Computed values

| Formula | Case | Method | Remark | Gibbs energy ΔG of the 2nd intermediate (addition complex) relative to the infinitely separated reactants at 25 °C [kJ/mol] |
|---|---|---|---|---|
| aqueous cleavage of the Si-O bond of SiF3-OB(OH)3⁻ (a cluster model of borosilicate glass) by HF with H3O⁺ | associative route in 1 M pre-associated etchant with 3 extra explicit solvent waters | ωB97M-V/SMD//B3LYP-D4 | this method missed its lab check | -36.4 |
| the aqueous cleavage of the Si-O bond of SiF3-OSiH3 (a cluster model of SiO2) by HF | 1 further explicit water, etchant at 1 mol/L, associative path | DLPNO-CCSD(T)/CBS//B3LYP-D4 plus ωB97M-V/SMD solvation | this method missed its lab check; a structure keeps a stray imaginary mode | 27.8 |